Calculated properties

polar orthorhombic (Pca21) ZrO2 with Y on 9.38% of the cation sites and V on 9.38% of the cation sites, stress-free, one quasi-random Zr26Y3V3O64 cell, uniform polarization reversal with oxygen crossing the cation planes, through Pbcm by GGA-PBEsol (remark: not checked against measurements; the polar phase is strongly distorted) -> ferroelectric switching energy barrier 98.6 meV per formula unit, energy of the switched state referenced to the as-built state, dopants staying on the same sites 9.7 meV per formula unit, Ps along c (ΔP/2) 80.1 μC cm⁻²
amorphous In-Zn-O with In:Zn = 2:1, O atom (bonded to 2 In and 1 Zn; to 3 In without the defect; 2.48 Å from the defect) at an O vacancy (charge +2; the missing O was bonded to 2 In and 2 Zn; nearest metals Zn at 2.0 Å, In at 2.2 Å, Zn at 2.3 Å, In at 2.4 Å and In at 3.6 Å) by r²SCAN (remark: such values missed their lab check; a learned potential made the glass; includes a lasting rearrangement of the glass) -> ¹⁷O quadrupole coupling constant (C_Q) -4.02 MHz, electric field gradient asymmetry parameter 0.72
reaction Mo(CH2CHCH2)Cp(CO)2* → Mo(CH2CHCH)Cp(CO)2* + H* on Mo(110) precovered with 9.1 NH per nm², 1.75 nm² surface supercell by RPBE//rev-vdW-DF2 (remark: the layer has a lower arrangement that the search missed; the layer rearranges into a higher form than its reference, and a lower one may exist) -> transition-state energy relative to the gas-phase reactant 1.65 eV
α-cristobalite SiO2(101) with 4.9 single silanols per nm², C atom (in C8H24GeO2SbSi2; bonded to 3 H and Si; one of 6 alike) of the adsorbed product of the step O-Ge(OMe)3* + Sb(SiMe3)3 → O-Ge(OMe)2(Sb(SiMe3)2)* + SiMe3(OMe) (earlier: Ge(OMe)4 binds at O-H and loses OMe as MeOH), coverage 0.61 per nm² by r2SCAN on r2SCAN+rVV10 geometries (remark: the product may have lower forms) -> ground-state Bader charge of C -0.76 e, CLS_max − CLS_min for C 1s over like atoms (initial state) 0.43 eV
PdSi (Pnma, No. 62), self-supporting film (orientation (010), thickness 1.21 nm), conduction along [100] at 300 K, 7 atomic planes thick by r²SCAN (remark: not checked against measurements) -> ballistic conductance per unit width 8.80 G₀/nm, ballistic conductance per unit cross-sectional area 0.565 ×10¹⁵ S/m², ballistic conductance per unit area relative to bulk 0.933, conductivity normalised by its bulk value at the same constant τ 0.604
bare Ir(111), band of the umbrella of CH3 bonded to N (mixed with the antisymmetric deformation of CH3 bonded to N; 7 modes per cell) at the reacting site after the step Ti(NMe2)4 → Ti(NMe2)3* + NMe2*, 1.0 nm² cell by r2SCAN+rVV10 (remark: the product may have lower forms) -> weight of the assigned motion in the band 77 %
CoCp2 adsorbed on bare rutile TiO2(110), molecular adsorption, coverage 0.87 nm⁻² by RPBE-D3//r2SCAN+rVV10 (remark: not checked against measurements; the gap nearly closes, so it's sensitive to the cell and method; depends on the slab's thickness) -> E_ads (negative for stable adsorption) -1.62 eV
alpha-Al2O3, Rh dopant on an Al site (Rh_Al), charge +2, spin 1, about C1 symmetry, nucleus: O with 3 Al at 1.89 to 2.06 Å and 1 Rh at 1.90 Å, 1.9 Å from the atom with the most spin by HSE -> PAW-sphere p spin population of the atom 0.142 electrons
bixbyite In2O3 (Ia-3, No. 206), Li dopant on an In site (Li_In), In site (C2), charge +1, total moment 1 μB, without free-carrier scattering by PBEsol (partly with r2SCAN force constants) + T-matrix and Boltzmann transport (remark: the same calculation in r2SCAN missed its lab check on dopants that give free carriers; the defect's scattering is probably a little low; leaves out scattering by the defect's spin or reorientation) -> lattice thermal conductivity κL (300 K, 1e17 defects/cm³) 12.8 W/(m·K), 300 K lattice thermal conductivity at a defect density of 1E18 cm-3 12.7 W/(m·K), lattice thermal conductivity κl (300 K, 1e19 defects/cm³) 12.1 W/(m·K), 300 K lattice thermal conductivity at a defect density of 1E20 cm-3 8.98 W/(m·K)
gaseous TiCl2(NEtMe), name: dichloro(ethylmethylamido)titanium by ωB97M-V//ωB97X-D3(BJ) (remark: not checked against measurements; unsure, as CCSD(T) disagrees) -> vertical IP 7.90 eV
monoclinic ZrO2 (P21/c), Pb on Zr's site, charge +1, spin 1/2, about C1 symmetry, nucleus: O with 3 Zr at 2.12 to 2.17 Å and 1 O at 2.31 Å, 2.31 Å from the atom with the most spin by HSE -> PAW-sphere p spin population of the atom 0.334 electrons
c-BN, complex of a C dopant on a B site and a S dopant on a N site (C_B–S_N), charge +1, spin 1/2, about C3v symmetry, nucleus: S with 3 B at 1.77 Å and 1 C at 1.99 Å, part of the defect, 1.99 Å from the atom with the most spin by PBEsol on HSE06 geometries (remark: the isotropic part lacks core polarization) -> isotropic component of the sulfur-33 hyperfine interaction 147 MHz, anisotropic ³³S hyperfine parameter b (A∥ = a + 2b) 14.6 MHz
HfSiO4 (I41/amd), Ti on Hf's site next to Y on Hf's site, charge 0, spin 1/2, about C1 symmetry, nucleus: Y with 8 O at 2.20 to 2.43 Å, part of the defect, 2.33 Å from the atom with the most spin by DD-PBE0 on HSE06 geometries -> N↑ − N↓ in the atom's Voronoi cell 0.000 electrons
dissociation of Ru(cyclo[CH2CHCHCHCHCH])(CO)3* into Ru(CO)3* and cyclo[CH2CHCHCHCHCH]* on Al/Ru-terminated RuAl(110) by harmonic transition-state theory on optB88-vdW//rev-vdW-DF2 (remark: the same calculation in rev-vdW-DF2 missed its lab check on barriers; a ligand is bound by another atom than usual; an earlier saddle may be higher) -> log10(k1/s⁻¹), forward step, T = 200 °C 12.2, log10(k1/s⁻¹), forward step, T = 300 °C 12.5, log10(k1/s⁻¹), forward step, T = 400 °C 12.7
non-crystalline ZnSnO3, reaction Zn-O + H2O → Zn-OH + H-O of one molecule with one Zn-O bond, at one 2 Å bond chosen for a low-energy saddle point, where the Zn under attack has 4 O neighbours and the leaving O has 2 Zn and 1 Sn, its other bonds lying at 97° and 125° to this one by r2SCAN+rVV10 (remark: barely checked against measurements; a learned potential made the glass; other bonds change too; probably about 0.2 eV too low, to judge by coupled cluster on molecules; the search is unsure in glasses with a metal; includes a lasting rearrangement of the glass) -> ETS (vs. free gas + empty glass) 0.12 eV
ZrSiO4 (I4_1/amd, No. 141), Li dopant on a Zr site (Li_Zr) by HSE -> highest stable charge state 1 e, lowest stable net charge -3 e
the gas-phase protolysis Ru(C2H5)Cp(CO)2 + CH3SH → Ru(CH3S)Cp(CO)2 + C2H6 by ωB97M-V//ωB97X-D3(BJ) (remark: this method missed its lab check on activation energies) -> ΔH‡ (298 K, singlet path, vs. separated reactants) 183.7 kJ mol⁻¹
4H-SiC, complex of an As dopant on a Si site and a vanadium dopant on a Si site, lowest formation energy configuration for each q by HSE (remark: not checked against measurements) -> (+1/0) CTL above the VBM 1.56 eV, pressure coefficient of ε(+1/0) − EV 14 meV/GPa, pressure coefficient of the (+1/0) transition level relative to the conduction band, as depth below the CBM -12 meV/GPa
rearranged form of bare C54-TiSi2(001), after adsorbing 15.3 O per nm², surface unit cell of 1.57 nm² by r2SCAN+rVV10 (remark: a rebuilt layer, which a real surface needn't reach) -> pre-modification mean Bader charge, lifted surface Ti bonded to 3 added O 1.26 e, mean net Bader charge after modification, lifted surface Ti atoms bonded to 3 added O atoms 2.02 e, mean interatomic distance r(Ti–Si) in the unmodified structure for back bonds that remain intact when surface Ti binds 3 added O and is lifted 2.698 angstrom, ⟨d(Ti–Si)⟩ after modification (unbroken back bonds, lifted surface Ti bound to 3 added O) 2.738 angstrom
nitrided SiO2/4H-SiC (polar faces), O atom (bonded to 2 Si at 1.61 to 1.68 Å with an angle of 125°; 2.5 Å from the defect's centre; 0.9 Å into the amorphous SiO2 from the interface at the Si face (0001) of 4H-SiC) at an O vacancy with added H (charge +1; 0.8 Å into the amorphous SiO2 from the interface at the Si face (0001) of 4H-SiC) in a stack by PBEsol ΔSCF on HSE06 geometries (remark: atoms' shifts narrowly missed their lab check; one small model of the interface; a lower structure may be missing) -> ΔBE(O 1s) vs. the interior mean of defect-free amorphous SiO2 0.31 eV, initial-state O 1s CLS vs. the mean line of the defect-free a-SiO2 interior 1.23 eV, core-hole relaxation contribution to the O 1s chemical shift vs. the defect-free a-SiO2 interior average -0.92 eV
baddeleyite-type HfO2, complex of a N dopant on an O site and a N dopant on an O site (N_O–N_O), on O bonded to 4 Hf at 2.20 Å on average and O bonded to 4 Hf at 2.20 Å on average, magnetization 1 μB per cell at charge -1 and 0 μB per cell at charge -2, not the lowest-energy form at charge -2 by HISS (remark: one charge is never the lowest (negative U); the pair isn't bound at some charges; the host also self-traps holes; such barriers missed their lab check, and real ones can be far lower) -> hole capture barrier from Marcus theory (initial charge state -2) 0.38 eV
MoSi2 (I4/mmm, No. 139), (001) cleavage with P replacing Si atoms at the fracture plane, C11b structure, 2.44 P per nm² or 1 per 4 primitive cells of the plane, charge-neutral cell, cleaved between atomic planes 1.33 Å apart, Si-terminated on both sides, P at the relaxed surface after cleavage by r²SCAN -> workfunction (of the face with P) 4.6 eV
the reaction Ru(acac)3* → Ru(CH3C(O)CHC(CH2)O)(acac)2* + H* on Ru(10-15) precovered with 5.9 NH per nm², 1.69 nm² cell, acac: acetylacetonate by optB88-vdW//rev-vdW-DF2 (remark: the same calculation in rev-vdW-DF2 missed its lab check on clean surfaces' barriers; the layer rearranges into a higher form than its reference, and a lower one may exist; the search may have missed a lower arrangement of the layer) -> activation barrier relative to the adsorbed reactant 0.65 eV, transition-state energy relative to the gas-phase reactant -1.97 eV, transition-state energy relative to that on the clean surface, both referenced to the gas phase 3.10 eV
cubic Y2O3, Zn dopant on an Y site (Zn_Y), charge +1, spin 1, on the Y site with 6 O at a mean 2.28 Å, about C2 symmetry, nucleus: Zn with 4 O at 2.00 to 2.17 Å, part of the defect, 2.8 Å from the atom with the most spin by PBEsol on HSE06 geometries (remark: a lower, rearranged state exists) -> zinc-67 nuclear quadrupole coupling constant (NQCC) -9.39 MHz, N↑ − N↓ in the atom's Voronoi cell 0.009 electrons
bare Ni(111) substrate, ordered monolayer of the phosphonic acid C12H27O3P (R-PO(OH)2 → RPO3* + H2, R = dodecyl), coverage 3.21 molecules nm⁻², 1 per surface cell by BEEF-vdW on rev-vdW-DF2 geometries (remark: not checked against measurements; uncertain by about 0.2 μB) -> change in spin moment of the ferromagnetic slab upon adsorption 0.5 μB per molecule
bare Rh(111) substrate, ordered monolayer of the amine C8H19N (R-NH2 → RNH2*, R = octyl), coverage 4.02 molecules nm⁻², 1 per surface cell by r2SCAN+rVV10 on rev-vdW-DF2 geometries (remark: not checked against measurements) -> reaction energy per molecule relative to the uncoated surface and gas-phase molecules (negative = favorable) -1.89 eV, work function of the bare surface 5.24 eV
the reactant complex of the gas-phase silylation WOF4 + SiH2Cl2 → WO(SiHCl2)F3 + HF, singlet by PW6B95-D3(BJ)//ωB97X-D3(BJ) (remark: not checked against measurements) -> enthalpy relative to the separated reactants at 298 K -28.8 kJ mol⁻¹
adsorbate-free Nb(110), Mo atom (in Cl4Mo; bonded to 4 Cl, and to 4 Nb of the surface) of the adsorbed product of the step MoCl5 → MoCl4* + Cl*, surface coverage 0.81 nm⁻² by RPBE ΔSCF on r2SCAN+rVV10 geometries (remark: not checked against measurements; the product may have lower forms; less sure for a transition metal in a compound) -> Mo 3d5/2 core-level shift vs. Mo bonded to 6 C in gaseous molybdenum hexacarbonyl (adsorbate-free surface work function added) -2.92 eV
monolayer MoS2 with an adsorbed Zn_4 cluster, minimum-energy piled-up or vertical arrangement by r2SCAN+rVV10 -> shortest Zn-Zn bond length in the cluster 2.60 angstrom, shortest adsorbate–S(surface) distance 3.11 angstrom, Bader charge transfer from the cluster to the support (positive when the cluster loses electrons) 0.31 e, cluster-projected net spin moment, Hirshfeld scheme 0.0 μB, E_adh, frozen free-cluster reference (positive = bound) 0.62 eV
β-Si3N4, complex of a C dopant on a Si site and a Ti dopant on a Si site (C_Si–Ti_Si), charge -3, spin 1/2, about C1 symmetry, nucleus: Ti with 4 N at 1.91 to 2.07 Å, part of the defect and with the most spin by PBEsol on HSE06 geometries (remark: not checked against measurements; the sign means little, as η is near 1) -> nuclear quadrupole coupling constant CQ of ⁴⁷Ti 34.8 MHz
gas-phase protolysis Ti(N(CH3)2)3Cp + HI → Ti(N(CH3)2)3I + CpH by ωB97X-D3(BJ) -> ΔSr(T = 298 K, P = 1 bar) 34.1 J/(mol K), ZPE contribution to the enthalpy of reaction 9.2 kJ mol⁻¹
Al3Ru2 (I4/mmm, No. 139), Na diffusion by exchange with a vacancy, Ru-site substitutional–vacancy pair, vacancy also on the Ru site by r²SCAN -> magnetic moment of Na in the lowest-energy state 0 μB, relaxation volume in the lowest-energy state 7.8 Å^3, shortest Na-Al distance in the lowest-energy state 2.63 angstrom, shortest Na-Ru distance in the lowest-energy state 3.12 angstrom